DFT results

[r2SCAN+rVV10 shifted to the HSE06 gap] monoclinic C₆H₁₀N₂S₂ (C2/c): refractive index at 589 nm for light polarized at 31° to a = 1.73, principal refractive index at 589 nm (axis inclined 25° to c) = 1.92, refractive index n_b at 589 nm = 2.24
[r2SCAN+rVV10] monoclinic C₉H₁₀BrNO (Cc): magnitude of C_Q(N) = 3.99 MHz, highest N NQR frequency = 3.23 MHz, zz component of the Br electric-field-gradient tensor in its principal axis system = 73.7 ×10²¹ V/m², asymmetry parameter of the electric field gradient at Br = 0.11, magnitude of C_Q(Br) = 550 MHz, highest Br NQR frequency = 276 MHz
[r2SCAN+rVV10] rhombohedral KSmTe₂ (R3̄m): shear elastic modulus = 19.7 GPa, Young's modulus = 48.8 GPa, Poisson's ratio σ = 0.24, density = 5.12 g/cm3, inverse volume compressibility = 31.0 GPa, universal elastic anisotropy index = 0.95
[r²SCAN] CrNiAl12 (Amm2): second-order elastic constant C11 = 163 GPa, second-order elastic constant C12 = 52.7 GPa, second-order elastic constant C13 = 84.6 GPa, second-order elastic constant C22 = 226 GPa, second-order elastic constant C23 = 46.2 GPa, second-order elastic constant C33 = 181 GPa
[r2SCAN+rVV10] tetragonal Cs₃RhCl₇ (P4/mbm): shortest Rh–Cl bond length = 2.31 Å, shortest Cs–Cl bond length = 3.41 Å
[r²SCAN] hexagonal Ni₅CuSi₃ (P6₃/mcm): electronic density of states at the Fermi level N(E_F) = 0.39 per eV per atom
[r²SCAN] BaAgSi2 (Cmcm): interband imaginary permittivity ε″ at 3 eV = 13, interband imaginary permittivity ε″ at 5 eV = 8.0
[r²SCAN] hexagonal MoCrGaC (P6̄m2): magnitude of C_Q(Cr) = 7.24 MHz, highest Cr NQR frequency = 3.62 MHz, zz component of the C electric-field-gradient tensor in its principal axis system = 0.07 ×10²¹ V/m², asymmetry parameter of the electric field gradient at C = 0.00
[r²SCAN] rhombohedral Na₃LiFeH₆ (R3̄m): number of electrons in occupied 3d states per Fe atom = 7.2, VBM-referenced center of mass of the occupied Fe 3d partial DOS = -0.63 eV, number of electrons in occupied 1s states per H atom = 1.4, VBM-referenced center of mass of the occupied H 1s partial DOS = -3.54 eV
[r²SCAN] orthorhombic ScCuGa₂ (Pnma): CIE L* = 81, CIELAB a* (+ red, − green) = -1, b* value = 1, CIELAB chroma = 1
[r2SCAN+U] orthorhombic Li₂ScTiO₄ (Imm2): mean Bader basin volume V_Bader of Li = 2.9 Å³, mean Bader basin volume V_Bader of Sc = 8.1 Å³, mean Bader basin volume V_Bader of Ti = 8.1 Å³, mean Bader basin volume V_Bader of O = 13.8 Å³
[r2SCAN+rVV10] monoclinic C₆H₅BrN₂ (P2₁/c): conduction-band density-of-states effective mass = 4.3 m_e, effective density of states in the conduction band at 300 K = 2.3e+20 per cm³, energy separation between the two lowest conduction bands = 0.00 eV, hole effective mass = 4.5 m_e, hole DOS effective mass = 8.1 m_e, VB effective density of states at 300 K = 5.7e+20 per cm³
[r2SCAN shifted to the HSE06 gap] tetragonal La₂MoO₆ (I4̄2m): ordinary index n_o at 589 nm (E ⊥ c) = 2.02, n (E ∥ c, λ = 589 nm) = 2.06
[r²SCAN] NaAl(SO4)2 (C2/m): mean Bader charge on sodium atoms = 0.92 e, mean Bader charge on aluminum atoms = 2.63 e, mean Bader charge on sulfur atoms = 4.14 e, mean Bader charge on oxygen atoms = -1.48 e
[r²SCAN] tetragonal Rh₂PdSn (P4/mmm): number of electrons in occupied 4d states per Rh atom = 8.4, centre of gravity of the occupied Rh 4d states with respect to the Fermi energy = -2.35 eV, number of electrons in occupied 4d states per Pd atom = 9.2, centre of gravity of the occupied Pd 4d states with respect to the Fermi energy = -3.25 eV, number of electrons in occupied 5s states per Sn atom = 1.3, centre of gravity of the occupied Sn 5s states with respect to the Fermi energy = -8.11 eV
[r²SCAN] monoclinic Ta₃Se₄ (C2/m): theoretical band gap with SOC = 0.00 eV
[r²SCAN] La2ScTaO7 (Imma): electron band mass = 1.60 m_e
[r²SCAN] HgZn2NpO6 (P-1): formation energy from the elements = -1.90 eV atom⁻¹
[r²SCAN] ScMgCu2 (P4/mmm): magnitude of C_Q(Mg) = 2.84 MHz, highest Mg NQR frequency = 0.851 MHz, zz component of the Cu electric-field-gradient tensor in its principal axis system = -0.57 ×10²¹ V/m², asymmetry parameter of the electric field gradient at Cu = 0.00, magnitude of C_Q(Cu) = 3.02 MHz, highest Cu NQR frequency = 1.51 MHz
[r²SCAN] tetragonal La₂Co₃CuAs₄ (P4̄m2): number of electrons in occupied 5d states per La atom = 2.3, number of electrons in occupied 4f states per La atom = 0.2, centre of gravity of the occupied La 4f states with respect to the Fermi energy = -1.85 eV, number of electrons in occupied 3d states per Co atom = 7.9, centre of gravity of the occupied Co 3d states with respect to the Fermi energy = -1.87 eV, number of electrons in occupied 3d states per Cu atom = 9.7
[r²SCAN] orthorhombic AgSb₅O₁₃ (Cmcm): zz component of the Ag electric-field-gradient tensor in its principal axis system = -5.67 ×10²¹ V/m², asymmetry parameter of the electric field gradient at Ag = 0.99
[r2SCAN+U] monoclinic Pb₂PtPuO₆ (C2/m): mean Bader basin volume V_Bader of Pb = 20.9 Å³, mean Bader basin volume V_Bader of Pt = 19.3 Å³, mean Bader basin volume V_Bader of Pu = 15.5 Å³, mean Bader basin volume V_Bader of O = 13.1 Å³
[r2SCAN+rVV10] tetragonal Fr₃Ge₂Cl₇ (I4/mmm): conduction-band density-of-states effective mass = 0.96 m_e, effective density of states in the conduction band at 300 K = 2.4e+19 per cm³, energy separation between the two lowest conduction bands = 0.00 eV, hole effective mass = 0.20 m_e, hole DOS effective mass = 0.54 m_e, VB effective density of states at 300 K = 1e+19 per cm³
[r²SCAN] tetragonal W₂AlB₂ (P4/mbm) (remark: metallic, and in good metals electrons carry most of the heat): Pugh ratio (K/G) = 1.74, longitudinal wave velocity = 6.49 km s⁻¹, shear-wave speed c_s = 3.70 km s⁻¹, v_m = 4.11 km s⁻¹, characteristic Debye temperature Θ = 553 K, lower limit of lattice thermal conductivity = 1.6 W m-1 K-1
[r²SCAN] hexagonal Sc₃PdCu₂In₃ (P6̄2m): unscreened intraband plasma energy = 3.27 eV, unscreened plasma energy (minimum over polarisation directions) = 2.03 eV, lowest bulk plasmon energy = 11.98 eV, plasmonic quality factor −ε_1/ε_2 at 633 nm = 0.06, total solar absorptance of an opaque surface = 45 %, luminous transmittance T_lum for a 10 nm thin film = 26 %
[r²SCAN] orthorhombic Cu₁₃Al₃ (Amm2): mean Bader basin volume V_Bader of Cu = 13.0 Å³, mean Bader basin volume V_Bader of Al = 7.4 Å³
[r²SCAN] tetragonal Ca₂Pt₃Ga₄Sn (P4̄m2): reflectivity for light of wavelength 450 nm = 51 %, reflectivity for light of wavelength 550 nm = 58 %, reflectivity for light of wavelength 633 nm = 60 %, reflectivity for light of wavelength 650 nm = 59 %
[r²SCAN] tetragonal La₂MgRuC (P4/mmm): mean Bader charge on lanthanum atoms = 1.22 e, mean Bader charge on magnesium atoms = -0.17 e, mean Bader charge on ruthenium atoms = -0.86 e, mean Bader charge on carbon atoms = -1.41 e
[r²SCAN] tetragonal Mg₂VRh₃ (P4/mmm): magnetic moment per atom = 0.00 Bohr magnetons per atom
[r²SCAN] Y2Co2Zn (C2/c): zz component of the Zn electric-field-gradient tensor in its principal axis system = 2.96 ×10²¹ V/m², asymmetry parameter of the electric field gradient at Zn = 0.93, magnitude of C_Q(Zn) = 8.74 MHz, highest Zn NQR frequency = 2.34 MHz
[r²SCAN] monoclinic Rb₂EuP₂O₇ (C2/c): ΔE to next VB (same spin) = 0.00 eV
[r²SCAN] monoclinic Zr₂Nb (C2/m): zz component of the Nb electric-field-gradient tensor in its principal axis system = -2.19 ×10²¹ V/m², asymmetry parameter of the electric field gradient at Nb = 0.22, magnitude of C_Q(Nb) = 17.0 MHz, highest Nb NQR frequency = 2.82 MHz